Computed values

crystal  symmetry  theory  energy of mixing from AlP and AlAs in the F-43m structure [meV/atom]
tetragonal Al2AsP  P-4m2  PET-OMat-S (machine-learned potential)  6.682